Computed values

* orthorhombic HfO2 (hafnium(IV) oxide) (space group No. 29), Sc–Sc defect pair (Sc_Hf–Sc_Hf): HSE06 binding energy of the complex for Sc_Hf× + Sc_Hf× ⇌ (Sc_Hf–Sc_Hf)× (positive if bound) 1.05 eV, binding energy of the complex for Sc_Hf′ + Sc_Hf′ ⇌ (Sc_Hf–Sc_Hf)′′ (positive if bound) -0.17 eV